Computed values

PBEsol on HSE06 geometries predicts that a nearest-neighbor H_i–H_i pair in m-zirconium oxide (charge -1, spin 1/2, about C1 symmetry, nucleus: Zr with 7 O at 2.05 to 2.28 Å, 5.72 Å from the atom with the most spin) (remark: not checked against measurements; this charge is never the stable one) has a quadrupole coupling eQVzz/h of ⁹¹Zr of -23.4 MHz.